Computed values

Q: What does ωB97M-V//ωB97X-D3(BJ) give for the gas-phase ion-pair formation e⁻ + TaMe3 → TaMe2⁺ + CH3⁻ + e⁻ (remark: not checked against measurements; a ground state's spin is unsure; spin-contaminated)?
A: The thermochemical threshold energy at 0 K is 9.71 eV.

Task: estimate the B2GP-PLYP-D3(BJ)//ωB97X-D3(BJ) result for the gas-phase ion-pair formation e⁻ + CHClBr → CHBr⁺ + Cl⁻ + e⁻ (remark: not checked against measurements).
Answer: thermochemical threshold energy at 0 K 9.01 eV

Q: What does r²SCAN-D4//ωB97X-D3(BJ) give for the formation of the SiCl2⁺/NH2⁻ ion pair in electron collisions with free SiCl2(NH2) molecules (remark: not checked against measurements)?
A: The thermochemical threshold energy at 0 K is 11.68 eV.

Task: estimate the PBE0-D3(BJ)//ωB97X-D3(BJ) result for the gas-phase ion-pair formation e⁻ + TiF4(NHMe2) → TiF4⁻ + HNMe2⁺ + e⁻ (remark: not checked against measurements).
Answer: thermochemical threshold energy at 0 K 7.39 eV

Q: What does B2GP-PLYP-D3(BJ)//ωB97X-D3(BJ) give for the gas-phase dissociative electron attachment e⁻ + WCl5(NCMe) → WCl4(NCMe) + Cl⁻ (NCMe: acetonitrile) (remark: not checked against measurements)?
A: The thermochemical threshold energy at 0 K is -0.80 eV.

Task: estimate the CCSD(T)//ωB97X-D3(BJ) result for the gas-phase reaction e + ZrCl3 → ZrCl2 + Cl⁺ + 2e (remark: not checked against measurements).
Answer: thermochemical threshold energy at 0 K 18.18 eV

Task: estimate the B2GP-PLYP-D3(BJ)//ωB97X-D3(BJ) result for the gas-phase dissociative ionization e⁻ + RuH2(CO)4 → RuH2(CO)3⁺ (rearranged) + CO + 2 e⁻ (remark: not checked against measurements).
Answer: thermochemical threshold energy at 0 K 9.65 eV

Task: estimate the B2GP-PLYP-D3(BJ)//ωB97X-D3(BJ) result for the gas-phase dissociative ionization e⁻ + TeMe(NCO) → Te(NCO)⁺ + CH3 + 2 e⁻ (remark: not checked against measurements).
Answer: thermochemical threshold energy at 0 K 10.85 eV

Task: estimate the ωB97M-V//ωB97X-D3(BJ) result for the gas-phase ion-pair formation e⁻ + SiMe3(NEt2) → SiMe2(NEt2)⁺ + CH3⁻ + e⁻ (remark: not checked against measurements).
Answer: thermochemical threshold energy at 0 K 9.09 eV

Task: estimate the CCSD(T)//ωB97X-D3(BJ) result for the gas-phase ion-pair formation e⁻ + AlMe3(AsH3) → AlMe3⁻ + AsH3⁺ + e⁻ (remark: not checked against measurements).
Answer: thermochemical threshold energy at 0 K 10.03 eV

Task: estimate the r²SCAN-D4//ωB97X-D3(BJ) result for the gas-phase dissociative electron attachment e⁻ + GeBr2I2 → GeBrI2 + Br⁻ (remark: not checked against measurements).
Answer: thermochemical threshold energy at 0 K -0.44 eV

Task: estimate the PBE0-D3(BJ)//ωB97X-D3(BJ) result for the gas-phase dissociative electron attachment e⁻ + Ta(NtBu)(NMe2)2 → Ta(NtBu)(NMe2) + NMe2⁻ (remark: not checked against measurements).
Answer: thermochemical threshold energy at 0 K 3.54 eV

Q: What does ωB97M-V//ωB97X-D3(BJ) give for the electron-induced breakup of a free In(NH3) molecule into atomic indium, the NH3⁺ cation and 2 outgoing electrons (remark: not checked against measurements)?
A: The thermochemical threshold energy at 0 K is 10.36 eV.

Q: What does B2GP-PLYP-D3(BJ)//ωB97X-D3(BJ) give for the gas-phase dissociative ionization e⁻ + Zr(OMe)4(NH3) → Zr(OMe)3(NH3) + OCH3⁺ (rearranged) + 2 e⁻ (remark: not checked against measurements)?
A: The thermochemical threshold energy at 0 K is 12.09 eV.

Q: What does r²SCAN-D4//ωB97X-D3(BJ) give for the gas-phase dissociative ionization e⁻ + W(C2H4)(CO)5 → W(C2H4)(CO)4⁺ + CO + 2 e⁻ (remark: not checked against measurements)?
A: The thermochemical threshold energy at 0 K is 9.69 eV.

Q: What does PBE0-D3(BJ)//ωB97X-D3(BJ) give for dissociative electron attachment to gas-phase AgCl(CO) producing AgCl⁻ and CO (remark: not checked against measurements)?
A: The thermochemical threshold energy at 0 K is -0.37 eV.